DFT results

## NiIr3 in Pm-3m
DFT (r2SCAN) results
formation enthalpy: 0.07 eV per atom

## ZrBr in R-3m
r2SCAN+rVV10 results
formation enthalpy: -1.18 eV per atom

## Zr3Ni4Sn3 in P3m1
DFT (r2SCAN) results
formation enthalpy: -0.62 eV per atom

## SrPo in Fm-3m
r2SCAN+rVV10 results
formation enthalpy: -1.76 eV per atom

## langbeinite-type Cs2Mg2W3O12
DFT (r2SCAN) results
formation enthalpy: -2.56 eV per atom

## RaPdP in P-6m2
DFT (r2SCAN) results
formation enthalpy: -0.94 eV per atom

## SrCu in Pnma
DFT (r2SCAN) results
formation enthalpy: -0.04 eV per atom

## Ta2Se in P4/nmm
DFT-PBE results
formation enthalpy: -0.45 eV per atom

## Cu2Zn4Si2O9 in Cmc21
DFT (r2SCAN) results
formation enthalpy: -1.90 eV per atom

## beta-ErH2
DFT (r2SCAN) results
formation enthalpy: -0.81 eV per atom
experimental value: formation enthalpy = -49 kcal/mol (298 K)

## As2O3 in P6/mmm
vdW-DF3-opt2 results
formation enthalpy: -1.12 eV per atom
experimental value: As2O3 (monoclinic, P21/c): formation enthalpy = -1.3573 eV/atom (298 K)

## LaB2C2 in P4/mbm
r2SCAN+rVV10 results
formation enthalpy: -0.54 eV per atom